First-principles data

When a (100)-oriented surface of HfTaAu (P4/nmm, #129) (t_film = 8.6 Å) is calculated with r²SCAN, the E_surf is 2.27 J/m^2.
We ran MACE-MPA-0 (machine-learned potential) on the (11-20) surface of Al5PAsSb3 (R3m) (8.4 Å film) and found that its E_surf is 0.49 J/m^2.
We ran LDA on the (110) surface of BeCdSe2 (I-42d) (6.0 Å film) (remark: doubtful: it includes the strain energy of another functional's geometry) and found that its E_surf is 0.68 J/m^2.
We ran r²SCAN on a (001)-oriented surface of nickel diantimonide (Pa-3, #205) (t_film = 9.3 Å) and found that its E_surf is 0.55 J/m^2.
We ran r²SCAN on a (010)-oriented surface of V4Rh (C2/m, #12) (t_film = 6.2 Å) and found that its E_surf is 2.84 J/m^2.
We ran PBEsol on a (11-20)-oriented surface of Hf2PSe (R3m, #160) (t_film = 7.2 Å) and found that its E_surf is 1.47 J/m^2.
We ran HSE06 on a (110)-oriented surface of Ba4SbBr5 (C2/m, #12) (t_film = 9.5 Å) and found that its E_surf is 0.25 J/m^2.
We ran LDA on a (110)-oriented surface of YSc2Ni3 (P4/mmm, #123) (t_film = 4.5 Å) (remark: doubtful: it includes the strain energy of another functional's geometry) and found that its E_surf is 1.32 J/m^2.
When the (10-10) surface of Y3RhIn2Al3 (P-62m) (6.2 Å film) is calculated with optB88-vdW (remark: doubtful: it includes the strain energy of another functional's geometry), the E_surf is 1.25 J/m^2.
When a (110)-oriented surface of Sr2P (Fd-3m, #227) (t_film = 11.0 Å) is calculated with optB88-vdW (remark: doubtful: it includes the strain energy of another functional's geometry), the E_surf is 0.82 J/m^2.
We ran rev-vdW-DF2 on a (110)-oriented surface of Pd5Ag4Zn (P4/mmm, #123) (t_film = 6.0 Å) (remark: doubtful: it includes the strain energy of another functional's geometry) and found that its E_surf is 1.49 J/m^2.
When a (10-10)-oriented surface of La6AlSb2 (P-62m, #189) (t_film = 22.0 Å) is calculated with HSE12 (remark: doubtful: it includes the strain energy of another functional's geometry), the E_surf is 0.72 J/m^2.
When a (11-20)-oriented surface of Ba2PdGe (R3m, #160) (t_film = 4.5 Å) is calculated with PET-MAD-S 1.6 (machine-learned potential), the E_surf is 0.53 J/m^2.
When a (11-20)-oriented surface of YAgAl (P-6m2, #187) (t_film = 6.9 Å) is calculated with HSE06 (remark: doubtful: it includes the strain energy of another functional's geometry), the E_surf is 1.31 J/m^2.
When a (100)-oriented surface of cerium fluorosulfide (P4/nmm, #129) (t_film = 13.6 Å) is calculated with MACE-MPA-0 (machine-learned potential), the E_surf is 0.74 J/m^2.
We ran SevenNet-l3i5 (machine-learned potential) on the (100) surface of K2MgGeS4 (I-42m) (7.6 Å film) and found that its E_surf is 0.15 J/m^2.
We ran PET-OMat-S (machine-learned potential) on a (11-20)-oriented surface of Mn2SnF6 (P-31m, #162) (t_film = 11.1 Å) and found that its E_surf is 0.32 J/m^2.
We ran r²SCAN+rVV10 on a (11-20)-oriented surface of SrSbAsO6 (P312, #149) (t_film = 7.7 Å) and found that its E_surf is 1.31 J/m^2.
We ran PET-MAD-S 1.6 (machine-learned potential) on a (100)-oriented surface of Rh4InSn6 (I-42m, #121) (t_film = 10.3 Å) and found that its E_surf is 1.38 J/m^2.
When a (010)-oriented surface of Pd4Cu3In2 (C2/m, #12) (t_film = 6.0 Å) is calculated with HSE06 (remark: doubtful: it includes the strain energy of another functional's geometry), the E_surf is 1.26 J/m^2.
When a (001)-oriented surface of YMoN3 (C2/c, #15) (t_film = 5.8 Å) is calculated with PBEsol, the E_surf is 1.23 J/m^2.
We ran LDA on the (11-20) surface of InGa4P2Sb3 (R3m) (4.2 Å film) (remark: doubtful: it includes the strain energy of another functional's geometry) and found that its E_surf is 0.54 J/m^2.
We ran r²SCAN-L on a (110)-oriented surface of CaSc4Ga5 (P4/mmm, #123) (t_film = 9.5 Å) (remark: doubtful: it includes the strain energy of another functional's geometry) and found that its E_surf is 1.00 J/m^2.
When the (10-10) surface of SrCaGe (P-62m) (13.9 Å film) is calculated with r²SCAN, the E_surf is 0.72 J/m^2.
When a (100)-oriented surface of LaAuAl (Imm2, #44) (t_film = 4.6 Å) is calculated with PBEsol, the E_surf is 1.25 J/m^2.
When a (010)-oriented surface of Rb3Li2I5 (Immm, #71) (t_film = 9.1 Å) is calculated with PET-OMAD-S (machine-learned potential) (remark: doubtful: the cells may differ in a second way, such as a distortion that only some of them made, so their differences needn't come from the stated change), the E_surf is 0.11 J/m^2.
We ran PET-MAD-S 1.6 (machine-learned potential) on the (10-10) surface of Y6GaAs2 (P-62m) (6.8 Å film) and found that its E_surf is 0.86 J/m^2.
When the (100) surface of VIr8Ni2 (C2/m) (13.0 Å film) is calculated with PBEsol, the E_surf is 2.92 J/m^2.
We ran r²SCAN on a (100)-oriented surface of YbMgGe (Pnma, #62) (t_film = 3.6 Å) and found that its E_surf is 0.93 J/m^2.
We ran HSE06 on a (10-11)-oriented surface of Ni2Sn3 (R-3c, #167) (t_film = 10.5 Å) (remark: doubtful: it includes the strain energy of another functional's geometry) and found that its E_surf is 1.02 J/m^2.
When a (10-10)-oriented surface of Zr6CO2 (P-31m, #162) (t_film = 9.7 Å) is calculated with r²SCAN, the E_surf is 1.67 J/m^2.
When the (010) surface of Ca2AgCu2 (C2/c) (5.6 Å film) is calculated with PBEsol, the E_surf is 0.86 J/m^2.